DFT results

| Formula | Symmetry | Case | Functional | Remark | Result |
|---|---|---|---|---|---|
| beta-gallium oxide | - | substitutional vanadium on the gallium site, Ga site in a shell of 4 O, mean radius 1.84 Å, charge states +2 and +1 with net moments of 0 μB and 1 μB respectively, the +1 state being metastable | HISS | - | mass-weighted atomic displacement between the relaxed +2 and +1 charge states 2.08 amu^½ Å; peak atomic displacement for the +2/+1 charge-state pair 0.17 Å |
| a 6-atom Zn cluster on TiN(111), with a full layer of O in the places of the next N | - | unreacted with the surface | PBEsol | the same calculation in r2SCAN+rVV10 missed its lab check; a larger cell may hold a lower, longer shape; an idealized termination | E(heaped or upright) − E(flat-lying) -0.09 eV |
| a single Rh adatom on Pd(100) | - | - | PBEsol | - | nearest-neighbor Pd distance at the lowest-energy site 2.51 Å; Δz from the clean surface's topmost atom, at the most stable binding site 1.54 Å; Bader charge at the most stable site 0.10 e; Hirshfeld spin moment (absolute value) of the adsorbed atom at its global-minimum adsorption site 1.03 Bohr magnetons |
| one carbon atom introduced into the amorphous Ti47N33O20 structure | - | in one cell, at the highest saddle of the easiest endless path, with nearby atoms N 1.89, Ti 2.02, N 2.04, Ti 2.08, Ti 2.16, Ti 2.22, Ti 2.58 Å away, without zero-point energy | RPBE on rescaled r²SCAN geometries | not checked against measurements; an unconverged hop may be higher; for H in metallic glasses such barriers are mostly above the measured ones; a learned potential made the glass | solution energy plus diffusion barrier per atom, from diamond 3.67 eV |
| zinc-blende ZnS | - | substitutional gold on the zinc site (AuZn) | r2SCAN | - | Bader charge of the Au atom in charge state +1 0.35 e; Bader charge of the Au atom in charge state -1 0.13 e |
| HCHO adsorbed on Ru(0001) precovered with 5.9 CH3 per nm² | - | 1.02 nm² cell | optB88-vdW//rev-vdW-DF2 | the same calculation in rev-vdW-DF2 missed its lab check on clean surfaces | chemisorption or physisorption energy (negative if bound) -1.24 eV; adsorption energy penalty vs. the clean surface (positive = weaker binding) 0.12 eV |
| gas-phase dissociation CoCp(thf) → Co(thf) + Cp | - | thf: tetrahydrofuran | ωB97M-V//ωB97X-D3(BJ) | not checked against measurements | bond dissociation energy D_0 3.37 eV |
| zirconium disilicide | Cmcm, No. 63 | carbon interstitial (C(i)), other low-energy C position, 3 Si + 2 Zr coordination, distance to nearest ideal Si site 1.83 Å | PBEsol on rescaled r²SCAN geometries | not checked against measurements | relative energy E_rel with respect to the site most favoured by r2SCAN (C with 3 Si and 2 Zr neighbours, no zero-point correction) 0.08 eV |